NaY2I2Cl (I4/mmm) / HSE06 / computed VBM–CBM gap 0.88 eV
monoclinic SrCa$_3$Ga$_4$Al$_2$O$_{14}$ (Cm, #8) / HSE06 / computed VBM–CBM gap 4.62 eV
monoclinic TaGaCs$_2$Se$_4$S (C2, #5) / r2SCANh / computed VBM–CBM gap 1.15 eV
tetragonal BiOS (I4/mmm, #139) / DD-r2SCANH with spin-orbit coupling / computed VBM–CBM gap 1.02 eV